First-principles data

We ran LAK on r²SCAN geometries on an O atom (bonded to 1 In and 2 Ga; 3.71 Å from the defect) at interstitial H (charge -1; as a hydroxyl; nearest metals Ga at 2.4 Å, In at 2.5 Å, Zn at 2.6 Å, In at 2.6 Å and Ga at 3.5 Å) in a-InGaZnO4 (cooling rate 3 K/ps) (remark: such values missed their lab check; a learned potential made the glass; metals trap two of the electrons, and in HSE06 such forms are almost never as stable as charge +1; includes a lasting rearrangement of the glass) and found that its quadrupole coupling C_Q of ¹⁷O is 5.63 MHz.

We ran r2SCAN on an O atom (bonded to 4 Zn; to 1 In and 3 Zn without the defect; 3.00 Å from the defect) at an O vacancy holding one H (charge -1; as H on metal; the missing O was bonded to 1 Ga and 3 Zn; nearest metals Ga at 1.7 Å, Zn at 2.0 Å, Zn at 2.5 Å, Zn at 2.6 Å and Zn at 3.3 Å) in amorphous In-Ga-Zn oxide (In:Ga:Zn = 1:1:4) (remark: such values missed their lab check; a learned potential made the glass; it may ionize in a larger cell; metals trap two of the electrons, and in HSE06 such forms are almost never as stable as charge +1; includes a lasting rearrangement of the glass) and found that its quadrupole coupling C_Q of ¹⁷O is 3.31 MHz and its field-gradient asymmetry η is 0.85.